When CaCr2In4 (I4/mmm) is calculated with DFT (PBEsol) (remark: not the ground state), the bulk modulus is 59 GPa.
When Ag2Ga3Sc6Sn (I4mm) is calculated with MACE-MPA-0 (machine-learned potential), the shear modulus (Hill average) is 21.78 GPa, the Young's modulus (Hill average) is 59.07 GPa, the elastic constant C11 is 107.8 GPa, the elastic constant C12 is 28.94 GPa, the elastic constant C13 is 66.68 GPa and the elastic constant C33 is 78.31 GPa.
We ran rev-vdW-DF2 on AsB2Ga2N3 (P3m1) and found that its volume is 12.8 Å³/atom.
We ran OFR2 on Co (Pm-3n) and found that its net moment is 1.70 μB/atom. As measured, Co (P63/mmc) has a saturation moment per atom of 1.7 μB (bulk).
We ran DFT (PBEsol) on Cd2Mg2S3Se (Pmm2) and found that its volume is 24.4 Å³/atom.
We ran HSE06 hybrid DFT on AgPd2Zn (Fm-3m) (constrained to the MgPd2Zn lattice) and found that its density of states within about 0.2 eV of the Fermi level is 0.132 states/eV per atom.
We ran r²SCAN+D3(BJ) on HfS3Se3Zr2 (R3) (uniaxially strained by -1% along [11-20]) and found that its mean transverse strain is 0.194 %.
We ran rev-vdW-DF2 on rock-salt InN (Fm-3m) and found that its Poisson's ratio (Hill average) is 0.246, its longitudinal speed of sound in a polycrystal is 5.971 km/s, its transverse speed of sound in a polycrystal is 3.466 km/s and its elastic Debye temperature is 485.7 K. As measured, InN (P63mc) has a Debye temperature of 674 K (300 K).